Calculated properties

| Formula | Space group | Functional | Result |
|---|---|---|---|
| Pb3RbO3F3 | R3, No. 146 | r2SCAN+rVV10 | lowest zone-centre optical mode frequency 51 cm^-1; frequency of the highest optical mode at the Γ point (LO–TO splitting included) 548 cm^-1; mean polar phonon frequency 72 cm^-1 |
| Ba(BF4)2 (barium tetrafluoroborate) | C2/m, No. 12 | r2SCAN+rVV10 | lowest zone-centre optical mode frequency 63 cm^-1; frequency of the highest optical mode at the Γ point (LO–TO splitting included) 1223 cm^-1 |
| Li4NaI5 | Cmc21, No. 36 | r2SCAN+rVV10 | lowest zone-centre optical mode frequency 26 cm^-1; frequency of the highest optical mode at the Γ point (LO–TO splitting included) 330 cm^-1 |
| TaRb3O4 | P-1, No. 2 | r2SCAN+rVV10 | lowest zone-centre optical mode frequency 30 cm^-1; frequency of the highest optical mode at the Γ point (LO–TO splitting included) 851 cm^-1 |
| LiBr·H2O | Pmma, No. 51 | r2SCAN+rVV10 | lowest zone-centre optical mode frequency 70 cm^-1; frequency of the highest optical mode at the Γ point (LO–TO splitting included) 3553 cm^-1 |
| Bi2TeO6 | Cmce, No. 64 | r2SCAN+D4 | lowest zone-centre optical mode frequency -116 cm^-1; frequency of the highest optical mode at the Γ point (LO–TO splitting included) 823 cm^-1 |
| NaIrS2 | Fd-3m | r2SCAN+rVV10 | lowest zone-centre optical mode frequency 74 cm^-1; frequency of the highest optical mode at the Γ point (LO–TO splitting included) 373 cm^-1 |
| SnTl4S3 | P4/ncc, No. 130 | r2SCAN+rVV10 | lowest zone-centre optical mode frequency -112 cm^-1; frequency of the highest optical mode at the Γ point (LO–TO splitting included) 283 cm^-1 |
| scheelite-type silver perrhenate | - | r2SCAN+rVV10 | lowest zone-centre optical mode frequency 66 cm^-1; frequency of the highest optical mode at the Γ point (LO–TO splitting included) 955 cm^-1; lowest principal value of static εr 7.36 |
| Sn6SiF16 | C2/c, No. 15 | r2SCAN+rVV10 | lowest zone-centre optical mode frequency 17 cm^-1; frequency of the highest optical mode at the Γ point (LO–TO splitting included) 752 cm^-1; lowest principal value of static εr 12.64 |
| BiTeI (bismuth telluroiodide) | P3m1, No. 156 | r2SCAN+rVV10 | lowest zone-centre optical mode frequency 61 cm^-1; frequency of the highest optical mode at the Γ point (LO–TO splitting included) 156 cm^-1; mean polar phonon frequency 65 cm^-1 |
| HgPd2P2S2 | P21/c, No. 14 | r2SCAN+rVV10 | lowest zone-centre optical mode frequency 23 cm^-1; frequency of the highest optical mode at the Γ point (LO–TO splitting included) 479 cm^-1 |
| LiGeAsTe3 | P3m1, No. 156 | r2SCAN+rVV10 | lowest zone-centre optical mode frequency 15 cm^-1; frequency of the highest optical mode at the Γ point (LO–TO splitting included) 290 cm^-1 |
| Cs3LiAg2Te3 | Pmmn | r2SCAN+rVV10 | lowest zone-centre optical mode frequency 28 cm^-1; frequency of the highest optical mode at the Γ point (LO–TO splitting included) 282 cm^-1 |
| KAsF6 (potassium hexafluoroarsenate) | P3m1, No. 156 | r2SCAN+rVV10 | lowest zone-centre optical mode frequency 26 cm^-1; frequency of the highest optical mode at the Γ point (LO–TO splitting included) 740 cm^-1 |
| Sn6ZrF16 | C2/c, No. 15 | r2SCAN+rVV10 | lowest zone-centre optical mode frequency 7 cm^-1; frequency of the highest optical mode at the Γ point (LO–TO splitting included) 585 cm^-1; lowest principal value of static εr 14.99 |
| Be2SrK2H8 | R-3m, No. 166 | r2SCAN+rVV10 | lowest zone-centre optical mode frequency 64 cm^-1; frequency of the highest optical mode at the Γ point (LO–TO splitting included) 1680 cm^-1 |
| CsPbBiS3 | P3m1 | r2SCAN+rVV10 | lowest zone-centre optical mode frequency 30 cm^-1; frequency of the highest optical mode at the Γ point (LO–TO splitting included) 258 cm^-1; mean polar phonon frequency 46 cm^-1 |
| USb2O6 | C2/m, No. 12 | r2SCAN+rVV10 | lowest zone-centre optical mode frequency 94 cm^-1; frequency of the highest optical mode at the Γ point (LO–TO splitting included) 901 cm^-1; mean polar phonon frequency 185 cm^-1 |
| Hg3(SCN)2 | C2/m | r2SCAN+D4 | lowest zone-centre optical mode frequency 18 cm^-1; frequency of the highest optical mode at the Γ point (LO–TO splitting included) 2154 cm^-1 |
| RbIO2F2 (rubidium difluoroiodate) | Pca21, No. 29 | r2SCAN+rVV10 | lowest zone-centre optical mode frequency 17 cm^-1; frequency of the highest optical mode at the Γ point (LO–TO splitting included) 850 cm^-1; mean polar phonon frequency 85 cm^-1 |
| PbGe2Br3Cl3 | P1, No. 1 | r2SCAN+rVV10 | lowest zone-centre optical mode frequency 36 cm^-1; frequency of the highest optical mode at the Γ point (LO–TO splitting included) 294 cm^-1; total hyperbolic bandwidth 219 cm^-1; frequency of the softest polar mode 36 cm^-1 |
| CuLaPbS3 | Cmcm, No. 63 | r2SCAN+rVV10 | lowest zone-centre optical mode frequency 2 cm^-1; frequency of the highest optical mode at the Γ point (LO–TO splitting included) 296 cm^-1 |
| RbBF4 | F-43m | r2SCAN+rVV10 | lowest zone-centre optical mode frequency -32 cm^-1; frequency of the highest optical mode at the Γ point (LO–TO splitting included) 1147 cm^-1 |
| PbLiCl3 | R3c, No. 161 | r2SCAN+rVV10 | lowest zone-centre optical mode frequency 53 cm^-1; frequency of the highest optical mode at the Γ point (LO–TO splitting included) 323 cm^-1; mean polar phonon frequency 81 cm^-1 |
| AcPbTlCl6 | Imm2, No. 44 | r2SCAN+rVV10 | lowest zone-centre optical mode frequency 31 cm^-1; frequency of the highest optical mode at the Γ point (LO–TO splitting included) 223 cm^-1; mean polar phonon frequency 55 cm^-1 |
| Sn2GeBr6 | R-3m, No. 166 | r2SCAN+rVV10 | lowest zone-centre optical mode frequency -52 cm^-1; frequency of the highest optical mode at the Γ point (LO–TO splitting included) 191 cm^-1 |
| K2SnSi2O7 | R-3 | r2SCAN+rVV10 | lowest zone-centre optical mode frequency 104 cm^-1; frequency of the highest optical mode at the Γ point (LO–TO splitting included) 1110 cm^-1 |
| zircon-type ScVO4 | I41/amd | r2SCAN+rVV10 | lowest zone-centre optical mode frequency 95 cm^-1; frequency of the highest optical mode at the Γ point (LO–TO splitting included) 982 cm^-1; mean polar phonon frequency 236 cm^-1 |
| LiAlTe2 (lithium aluminum telluride) | I-42d, No. 122 | r2SCAN+rVV10 | lowest zone-centre optical mode frequency 53 cm^-1; frequency of the highest optical mode at the Γ point (LO–TO splitting included) 358 cm^-1 |
| wurtzite magnesium sulfide | - | r2SCAN+rVV10 | lowest zone-centre optical mode frequency 91 cm^-1; frequency of the highest optical mode at the Γ point (LO–TO splitting included) 440 cm^-1; mean polar phonon frequency 337 cm^-1 |
| TlAuCl4 | P-1 | r2SCAN+rVV10 | lowest zone-centre optical mode frequency 30 cm^-1; frequency of the highest optical mode at the Γ point (LO–TO splitting included) 354 cm^-1 |